First-principles data

Q: What does r²SCAN give for tetragonal LaAsO₄ in I4₁/a, No. 88 (at T = 300 K)?
A: The lattice thermal conductivity within one 100 nm grain (a) is 4.9 W/(m K), the lattice thermal conductivity within one 100 nm grain (b) is 4.9 W/(m K) and the lattice thermal conductivity within one 100 nm grain (c) is 3.6 W/(m K).

Task: estimate the HSE06 + SOC result for holes in HgCdTe2 in P3m1.
Answer: Seebeck coefficient at 600 K (doping 1e+18 per cm³) 290 μV/K, Seebeck coefficient at 600 K (doping 1e+19 per cm³) 334 μV/K, Seebeck coefficient at 600 K (doping 1e+20 per cm³) 164 μV/K and Seebeck coefficient at 600 K (doping 1e+21 per cm³) 48 μV/K

Q: What does r2SCAN+rVV10 give for cubic TcFr₂Cl₆ in Fm3̄m, No. 225 (at T = 300 K)?
A: The frequency below which heat is carried in 100 nm grains (50%) is 28 cm-1 and the frequency below which heat is carried in 100 nm grains (90%) is 52 cm-1.

Q: What does r²SCAN give for Cu2In2SiS6 in Cc?
A: The elastic constant (C44) is 25.1 GPa, the elastic constant (C55) is 30.5 GPa, the elastic constant (C66) is 24.6 GPa, the elastic constant (C15) is -1.3 GPa, the elastic constant (C25) is -1.8 GPa and the elastic constant (C35) is 6.0 GPa.